Computed values

formula & case & functional & remark & ²⁹Si Fermi contact term [MHz] & ²⁹Si anisotropic HFCC A$_{aniso}$ (A∥ = A$_{iso}$ + 2A_aniso) [MHz] \\
\hline
4H-SiC & Cl$_\text{C}$-Ti$_\text{Si}$, 4H polytype, charge +1, spin 1, on the quasi-cubic site of C and the quasi-cubic site of Si, about Cs symmetry, nucleus: Si with 4 C at 1.88 to 1.90 Å, 5.68 Å from the atom with the most spin & DD-PBE0 on HSE06 geometries & the ground state is unsure; the isotropic part lacks core polarization & -43.4 & -0.98 \\
diamond cubic Si & Pt$_\text{Si}$-Se$_\text{Si}$, charge +1, spin 1/2, about C1 symmetry, nucleus: Si with 3 Si at 2.33 to 2.37 Å and 1 Pt at 2.34 Å, 2.34 Å from the atom with the most spin & DFT-HSE06 & sensitive to the k-mesh; rough, as it's sensitive to the k-mesh; the isotropic part lacks core polarization & -104 & -21.9 \\